First-principles data

monolayer TaOFCl in the NbOI$_{2}$ structure with alternating Cl and F bridges and metal–metal dimers across the Cl bridges, polar initial guess, then relaxed / DFT-PBEsol (remark: not checked against measurements; it has no polar well) / M–O chain-axis lattice parameter: 3.835 Å / lattice parameter along the halogen-bridged axis: 6.200 Å / out-of-plane distance Δz between the two surface atomic planes: 3.86 Å / metal dimerization Δ = d$_{long}$ − d$_{short}$ of the M–M distances across the halogen bridges: 0.426 Å
an NbOI2-type monolayer of NbOFCl (F above, Cl below), relaxed from a polar start / DFT (LDA) (remark: not checked against measurements; it has no polar well) / M–O chain-axis lattice parameter: 3.798 Å / lattice parameter along the halogen-bridged axis: 6.266 Å / out-of-plane distance Δz between the two surface atomic planes: 3.45 Å / metal dimerization Δ = d$_{long}$ − d$_{short}$ of the M–M distances across the halogen bridges: 0.660 Å / electrostatic potential step ΔV (upper minus lower vacuum): -1.104 V
monolayer TaOClI in the NbOI$_{2}$ structure with alternating Cl and I bridges and metal–metal dimers across the Cl bridges, polar initial guess, then relaxed / DFT (r2SCAN) (remark: not checked against measurements; it has no polar well) / M–O chain-axis lattice parameter: 3.856 Å / lattice parameter along the halogen-bridged axis: 7.154 Å / out-of-plane distance Δz between the two surface atomic planes: 3.93 Å / metal dimerization Δ = d$_{long}$ − d$_{short}$ of the M–M distances across the halogen bridges: 1.334 Å